PBE predicts that the (110) facet of chalcopyrite copper gallium diselenide (space group #122) (10.0 Å thick film) has an ionization potential of 5.16 eV.